DFT results

Formula	Symmetry	Theory	Lattice thermal conductivity along the most conductive direction at room temperature (BTE, r2SCAN) [W/(m·K)]
In2GeS	I-42d	r2SCAN+rVV10	8.55